DFT results

compound, system, theory, remark, ⁶⁷Zn C_Q [MHz]
InGaZnO₄ quenched into the amorphous state at 3 K ps⁻¹, "Zn atom (bonded to 4 O; 2.54 Å from the defect) at interstitial H (charge +1; as a hydroxyl; nearest metals Ga at 2.3 Å, Zn at 2.4 Å, Zn at 2.5 Å, Ga at 2.6 Å and Zn at 3.2 Å)", HSE06 on r2SCAN geometries, such values missed their lab check; a learned potential made the glass, 28.9